CeIrGe in Pnma, (101) surface by r²SCAN (remark: on (101), O next to Ce, H to Ce and Ir, at a higher saddle than the lowest, with the bond at 1.24 Å) → r2SCAN saddle-point energy for H2O dissociation -0.562 eV
MoB3(01-12) surface in R-3m by r²SCAN (remark: on (01−12), O nearest to B and Mo, H to B, at a higher saddle than the lowest, with the bond at 1.13 Å) → r2SCAN saddle-point energy for H2O dissociation -0.591 eV